First-principles data

Q: What does rev-vdW-DF2 give for AlH3(N(CH3)3) adsorbed on Mo(110) precovered with 2.3 (Cp) per nm² (1.75 nm² cell) (remark: it may split as it lands)?
A: The minimum bond length from adsorbed-species aluminum to surface molybdenum is 2.57 Å, the minimum bond length from adsorbed-species hydrogen to surface molybdenum is 1.85 Å, the d_Al–N of the adsorbed species is 2.06 Å, the longest C–N bond in the adsorbed species is 1.49 Å and the longest Al–H bond in the adsorbed species is 1.80 Å.

Q: What does r2SCAN+rVV10 give for a lone In adatom on the Ru(0001)-(1×1)-H surface with H at the fcc sites?
A: The adatom–H bond length (shortest) at the lowest-barrier diffusion transition state is 2.35 Å, the adatom z coordinate at the saddle point of the easiest hop, with the clean surface's topmost atom at z = 0 is 1.83 Å, the Bader partial charge at the lowest-barrier hop's transition state is 0.57 e and the magnitude of the Hirshfeld atomic spin population N↑ − N↓ of the adatom at the easiest hop's saddle point is 0.00 Bohr magnetons.